First-principles data

the reaction Ta((CH3)3CNH2)(NH2)* → Ta(NH2)* + (CH3)3CNH2* on N-terminated ε-TaN(10-11) by r2SCAN+rVV10//rev-vdW-DF2 (remark: this method puts whole depositions too far uphill) → reaction energy (each species adsorbed separately) -0.25 eV
W(110) with 0.9 Br/nm² on the terrace, etch step *W + *Br → WBr(g) (the W is an adatom, and takes Br from the terrace), 1.13 nm² surface cell by rev-vdW-DF2//r2SCAN+rVV10 (remark: not checked against measurements) → reaction energy (to the adsorbed products, before desorption) 0.33 eV, reaction energy (to the adsorbed product in its lowest form found) 0.20 eV
the reaction HCN* → CH* + N* on Si-terminated tetragonal MoSi2(112) precovered with 16.9 Si per nm², 1.24 nm² cell by RPBE//rev-vdW-DF2 (remark: not checked against measurements; the surface itself rearranges; the layer rearranges into a lower form than its reference; the layer has a lower arrangement that the search missed) → reaction energy (each species adsorbed separately) -0.16 eV
OH-terminated amorphous Al2O3 (7.2 OH nm⁻²), reaction O-H* + MoCl5 → O-MoCl4* + HCl at a full inhibitor layer of butyl(dimethylamino)dimethylsilane (bound by SiMe2(nBu)(NMe2) + H* → SiC6H15* + C2H7N; 2.7 per nm²), less one molecule per cell,, 1.11 nm² supercell by rev-vdW-DF2//r2SCAN+rVV10 (remark: not checked against measurements; one patch of a glass that a learned potential made; the reference layer relaxed to a lower form; the separated products may be too high; the slab has a lower form) → reaction energy (from the separated reactants to the separated products) -0.44 eV
loss of one H atom from adsorbed CoH(PF3)4 to the surface, forming Co(PF3)4* and H*, on Si-terminated CoSi2(111) by optB88-vdW//rev-vdW-DF2 (remark: this method puts whole depositions too far uphill; the surface itself rearranges) → reaction energy (each species adsorbed separately) 0.21 eV
silicon (100) surface in the 2×1 reconstruction with one iodine atom at each end of every dimer, etch step (*Si)2(*SiI)SiI + I2(g) → (*Si)(*SiI)SiI2 + *SiI (I2 breaking the Si-Si back bond), 1.18 nm² surface cell by rev-vdW-DF2//r2SCAN+rVV10 (remark: not checked against measurements; a ligand bridges two atoms, which the equation doesn't show; includes the strain of a crowded layer) → reaction energy (from the separated reactants to the product) 2.11 eV
the reaction Mo(PF2)2(PF3)3* → Mo(PF2)2(PF3)2* + PF3* on Mo(110) by RPBE//rev-vdW-DF2 (remark: this method puts whole depositions too far uphill; a bond is so stretched that an adsorbate may be little more than its pieces) → reaction energy (each species adsorbed separately) -0.96 eV
elementary step MoOCl4* + SiH3* → MoOCl3* + SiH3Cl* on Si-terminated Mo3Si(110) by optB88-vdW//rev-vdW-DF2 (remark: this method puts whole depositions too far uphill) → reaction energy (each species adsorbed separately) -0.52 eV
step in which adsorbed Ir(CH2CHCH2)2 and adsorbed O react to give adsorbed Ir(CH2CHCH2)(CH2CHCH) and adsorbed OH on Ir(211) by optB88-vdW//rev-vdW-DF2 (remark: this method puts whole depositions too far uphill) → reaction energy (each species adsorbed separately) -0.03 eV
reaction Co(tmeda)Cl2* + SiCl3* → Co(tmeda)Cl* + SiCl4* on Co/Si-terminated CoSi(100), tmeda: tetramethylethylenediamine by RPBE//rev-vdW-DF2 (remark: this method puts whole depositions too far uphill) → reaction energy (each species adsorbed separately) 1.05 eV
the reaction CuI* + H* → Cu* + HI* on Cu(111) by r2SCAN+rVV10//rev-vdW-DF2 (remark: this method puts whole depositions too far uphill) → reaction energy (each species adsorbed separately) 1.99 eV
step in which adsorbed Co(CH2CHCH2)(CO)3 and adsorbed O react to give adsorbed Co(CH2CHCH)(CO)3 and adsorbed OH on Co(0001) by rev-vdW-DF2 (remark: this method puts whole depositions too far uphill) → reaction energy (each species adsorbed separately) -0.23 eV
a-Si3N4 with an areal density of 4.3 per nm² for NH2 and 4.3 per nm² for NH, reaction N-H* + RuCpEt(CO)2 → N-RuEt(CO)2* + CpH (RuCpEt(CO)2 = dicarbonyl(cyclopentadienyl)(ethyl)ruthenium) at a full inhibitor layer of acetylacetone (enol) (bound by Hacac + NH2* → C5H7O2* + NH3; 3.4 per nm²), less one molecule per cell,, 1.16 nm² supercell by r2SCAN+rVV10 (remark: not checked against measurements; its edge-sharing tetrahedra may be unusually reactive; one patch of a glass that a learned potential made; the separated products may be too high; the slab has a lower form) → reaction energy (from the separated reactants to the separated products) 1.80 eV
elementary step AlFI3* → AlI3* + F* at the Al/Rh-terminated (110) surface of RhAl by optB88-vdW//rev-vdW-DF2 (remark: this method puts whole depositions too far uphill; an adsorbate has partly split) → reaction energy (each species adsorbed separately) 1.05 eV
loss of one H atom from adsorbed CH3C(CH2)NH2 to the surface, forming CH2C(CH2)NH2* and H*, on Si-terminated NiSi2(111) by optB88-vdW//rev-vdW-DF2 (remark: not checked against measurements) → reaction energy (each species adsorbed separately) -0.29 eV
Si0.5Ge0.5(001)-(2×1) at the Si in-plane lattice parameter (ε = −2.0%), otherwise clean, reaction BCl2* → BCl* + Cl* (decomposition of an adsorbed fragment; the group's Cl moves to a surface Si atom that is two bonds from its site, and its B atom bonds to a surface Ge atom that is two bonds from its site) at the two atoms of one dimer (Si-BCl2 and Si-Cl), 2.36 nm² surface cell by RPBE//r2SCAN+rVV10 (remark: not checked against measurements; a state with two lone dangling bonds may have a lower, spin-polarized form; one random arrangement of the alloy) → reaction energy 0.23 eV
surface decomposition of CH3CNCH2* to CH2CNCH2* + H* on the Al termination of θ-CuAl2(001) by rev-vdW-DF2 (remark: not checked against measurements; the surface itself rearranges) → reaction energy (each species adsorbed separately) 0.09 eV
fragmentation of adsorbed Al(CH3)2ClF into Al(CH3)ClF and CH3 adspecies on Al-terminated RuAl(100) by optB88-vdW//rev-vdW-DF2 (remark: this method puts whole depositions too far uphill) → reaction energy (each species adsorbed separately) -0.07 eV
elementary step CH2CH* → C2H2* + H* at the Hf/N-terminated (100) surface of HfN by RPBE//rev-vdW-DF2 (remark: not checked against measurements; the program warned about an electronic state) → reaction energy (each species adsorbed separately) 0.15 eV
OH-terminated amorphous Ta2O5 (4.7 OH nm⁻²), reaction [C6H6N]* + HfCl4 → Cl* + [C6H6N]HfCl3 at a full inhibitor layer of aniline (bound by aniline + OH* → C6H6N* + H2O; 3.9 per nm²), less one molecule per cell,, 1.27 nm² supercell by optB88-vdW//r2SCAN+rVV10 (remark: not checked against measurements; one patch of a glass that a learned potential made; the slab has a lower form) → reaction energy (from the separated reactants to the separated products) 0.83 eV
reaction Ru(C6H6)(tmm)* → Ru(CH2C(CH)CH2)(C6H6)* + H* on Ru(0001), tmm: trimethylenemethane by optB88-vdW//rev-vdW-DF2 (remark: this method puts whole depositions too far uphill) → reaction energy (each species adsorbed separately) -2.54 eV
α-cristobalite SiO2(101) slab terminated by 4.9 single Si–OH groups per nm² of surface, etch step (*O)3Si(OCH3) + HF(g) + H2O(g) → (*O)2SiF(OCH3) + *OH + H2O(g) (HF breaking the Si-O back bond, with H2O as the proton's relay), 1.63 nm² surface cell by HSE06-D3(BJ)//r2SCAN+rVV10 with a ωB97M-V cluster correction (remark: not checked against measurements; the product is barely a minimum) → reaction energy (from the separated reactants to the adsorbed products, before desorption) -0.17 eV
elementary step Ti(NH)Br2* → Ti(NH)Br* + Br* at the N/Ti-terminated (100) surface of TiN by rev-vdW-DF2 (remark: this method puts whole depositions too far uphill) → reaction energy (each species adsorbed separately) 0.89 eV
step in which adsorbed CHC(CF3)O and adsorbed O react to give adsorbed CC(CF3)O and adsorbed OH on Rh(211) by rev-vdW-DF2 (remark: not checked against measurements) → reaction energy (each species adsorbed separately) -0.74 eV